With r2SCAN, we obtain for PtMn3As (P-4m2) a mean density of states in a window of roughly ±0.4 eV centred on EF of 0.407 states/eV per atom, a frequency of the highest optical mode at Γ in the computed cell of 291.9 1/cm and a largest local spin magnetic moment μ_spin of 4.191 μB.

Calculations on SnIn5Ni6 (R32) (under +2.25% shear between [0001] and [1-100]) with AM05 yield a mean density of states in a window of roughly ±0.4 eV centred on EF of 0.543 states/eV per atom.

With HISS+SOC, we obtain for Sn3Ag2Au2Ba2Ge (C2) a mean density of states in a window of roughly ±0.4 eV centred on EF of 0.296 states/eV per atom.

With HSE06, we obtain for CTiV (P3m1) (SL with (m, n) = (1, 1)) a mean density of states in a window of roughly ±0.4 eV centred on EF of 0.646 states/eV per atom.

Calculations on Al3Ga4Ba4Si (I-42m) with MS0 (remark: doubtful) yield a mean density of states in a window of roughly ±0.4 eV centred on EF of 0.369 states/eV per atom.

Calculations on Pb4GaZn3Mn4 (Amm2) with AM05 (remark: not the ground state) yield a mean density of states in a window of roughly ±0.4 eV centred on EF of 0.706 states/eV per atom, a spin polarization P close to the Fermi level of -35.29 % and a largest local spin magnetic moment μ_spin of 3.349 μB.

Calculations on AuIn4Sb2As3 (Imm2) with r2SCAN yield a mean density of states in a window of roughly ±0.4 eV centred on EF of 0.401 states/eV per atom, a frequency of the highest optical mode at Γ in the computed cell of 214.5 1/cm and a mixing enthalpy with respect to Imm2 In4AuSb5 and Imm2 In4AuAs5 of 3.105 meV per atom.

Calculations on CoNiMn2 (P4/mmm) with LDA yield a mean density of states in a window of roughly ±0.4 eV centred on EF of 1.008 states/eV per atom, a spin polarization P close to the Fermi level of 21.65 % and a largest local spin magnetic moment μ_spin of 3.101 μB.

With HSE12, we obtain for Ti3TeSe (Cmcm) a mean density of states in a window of roughly ±0.4 eV centred on EF of 0.361 states/eV per atom.

With PBEsol, we obtain for TiTa4Mo (P-1) a mean density of states in a window of roughly ±0.4 eV centred on EF of 1.257 states/eV per atom.

Calculations on ScTaAu8 (P4/m) with WC yield a mean density of states in a window of roughly ±0.4 eV centred on EF of 0.382 states/eV per atom.

With r2SCAN, we obtain for elemental manganese (Pm-3n) a mean density of states in a window of roughly ±0.4 eV centred on EF of 1.559 states/eV per atom.

Calculations on SnAl2Pt9 (P-3m1) with PBEsol yield a mean density of states in a window of roughly ±0.4 eV centred on EF of 0.514 states/eV per atom, a polycrystalline shear modulus in the Voigt-Reuss-Hill approximation of 96.87 GPa, a Hill Young's modulus EH of 256.9 GPa, an elastic stiffness coefficient c11 of 384.5 GPa, an elastic stiffness coefficient c12 of 182.9 GPa and an elastic stiffness coefficient c13 of 173.1 GPa.

With LDA, we obtain for Co2LuY (Pm) a mean density of states in a window of roughly ±0.4 eV centred on EF of 1.125 states/eV per atom.

Calculations on CrNi5 (Cmmm) with optB86b-vdW yield a mean density of states in a window of roughly ±0.4 eV centred on EF of 1.503 states/eV per atom, a spin polarization P close to the Fermi level of 21.09 % and a largest local spin magnetic moment μ_spin of 1.235 μB.

Calculations on Ge4Te7Se (P3m1) with LDA yield a mean density of states in a window of roughly ±0.4 eV centred on EF of 0.555 states/eV per atom and a frequency of the highest optical mode at Γ in the computed cell of 175.5 1/cm.